Simulation summary

Task: estimate the PBE result for sulfur replacing nitrogen in Nb3HfC2N2 (P-6m2, hexagonal) (site fraction 1/8) (remark: doubtful).
Answer: substitution energy 2.36 eV

Q: What does PBE give for cadmium replacing gallium (next to 1 As and 3 P) in Ga2InPAs2 (P3m1, trigonal) (site fraction 1/8)?
A: The substitution energy is 0.76 eV.

Q: What does PBEsol give for nitrogen replacing sulfur (site 2 of 3) in Ti5S8 (C2/m, monoclinic) (site fraction 1/16)?
A: The substitution energy is 0.70 eV.

Q: What does PBE give for boron replacing silicon (next to 1 Ge and 3 Si) in ordered Ge0.4Si0.6 (Cm, monoclinic) (site fraction 1/18) (remark: doubtful: it includes the strain energy of another functional's geometry)?
A: The substitution energy is 0.70 eV.

Task: estimate the r2SCAN+D3(BJ) result for Sr substituting for Ba in KBa4Sb3O (Fmmm) (1 in 16) (remark: doubtful: it includes the strain energy of another functional's geometry).
Answer: substitution energy 0.11 eV

Q: What does r2SCAN give for nitrogen replacing oxygen (3-fold site) in Nb2LiNaO6 (R3, rhombohedral) (site fraction 1/24) (remark: doubtful: it includes the strain energy of another functional's geometry)?
A: The substitution energy is 5.32 eV.

Task: estimate the r2SCAN result for Ga substituting for Si in WGeSi (I4mm) (1 in 9) (remark: doubtful: it includes the strain energy of another functional's geometry).
Answer: substitution energy 0.27 eV

Task: estimate the SevenNet-0 (machine-learned potential) result for nitrogen replacing oxygen in stishovite (SiO2) (P4_2/mnm, tetragonal) (site fraction 1/16).
Answer: substitution energy 4.94 eV

Task: estimate the r2SCAN result for Pb substituting for Ag in AgCuAl3 (P3m1) (1 in 6) (remark: doubtful).
Answer: substitution energy 1.40 eV

Q: What does PBE give for aluminum replacing silicon (site 2 of 3) in TaSiC2 (P3m1, trigonal) (site fraction 1/12)?
A: The substitution energy is 0.52 eV.

Task: estimate the PET-OMat-S (machine-learned potential) result for bismuth replacing selenium in HfSeTe (P3m1, trigonal) (site fraction 1/9) (remark: doubtful: it includes the strain energy of another functional's geometry).
Answer: substitution energy 2.58 eV

Task: estimate the vdW-DF-cx result for Al substituting for C in SiCO4 (C2221) (1 in 4) (remark: doubtful: it includes the strain energy of another functional's geometry).
Answer: substitution energy -2.72 eV

Task: estimate the PBE result for Se substituting for As in InAlAsBi (R3m) (1 in 7).
Answer: substitution energy -0.13 eV

Task: estimate the PBEsol result for phosphorus replacing silicon in ordered Ge0.875Si0.125 (P3m1, trigonal) (site fraction 1/4) (remark: doubtful).
Answer: substitution energy 0.27 eV

Task: estimate the PET-MAD-S 1.6 (machine-learned potential) result for iodine replacing tellurium in ZrHfSe2Te2 (P2/m, monoclinic) (site fraction 1/8) (remark: doubtful: it includes the strain energy of another functional's geometry).
Answer: substitution energy -0.46 eV

Q: What does PBE give for Al substituting for Sn in SnPtSe4 (P-3m1) (1 in 4) (remark: doubtful: it includes the strain energy of another functional's geometry)?
A: The substitution energy is -1.10 eV.